First-principles data

formula & space group & functional & remark & total-energy difference E − E_P-3m1 [meV/atom] \\
\hline
dihafnium nitride (Hf2N) & R-3m, No. 166 & WC & doubtful: it includes the strain energy of another functional's geometry & 65.55 \\
MgZn2O3 & Immm, No. 71 & rigid-ion Morse (force field) & - & 0.25 \\